{"compound": "SrCaRu2O6", "space_group": "P4/mmm", "system": "at 8 GPa", "method": "DFT-PBEsol", "ΔV/V [%]": -3.725}
{"compound": "HfZr3N4", "space_group": "P-3m1", "system": "at 12 GPa", "method": "DFT-PBEsol", "ΔV/V [%]": -4.006}
{"compound": "ordered Zr₀.₈Hf₀.₂O₂", "space_group": "R3̄m, #166", "system": "at 12 gigapascals", "method": "DFT-PBEsol", "ΔV/V [%]": -4.184}
{"compound": "alpha-MgCl₂", "system": "at 1 gigapascals", "method": "PBE+D3(BJ)", "ΔV/V [%]": -4.212}
{"compound": "TaNiSi₂", "space_group": "I4/mmm, #139", "system": "at 7.5 gigapascals", "method": "DFT-PBEsol", "ΔV/V [%]": -3.450}
{"compound": "Ga₄Al₃PAs₆", "space_group": "R3m, #160", "system": "at 3 gigapascals", "method": "DFT-PBEsol", "ΔV/V [%]": -3.731}
{"compound": "WAsBr", "space_group": "P-6m2", "system": "at 1 GPa", "method": "rev-vdW-DF2", "ΔV/V [%]": -1.796}
{"compound": "Pd4GeSi", "space_group": "P-6m2", "system": "at 4.5 GPa", "method": "DFT-PBE", "ΔV/V [%]": -2.668}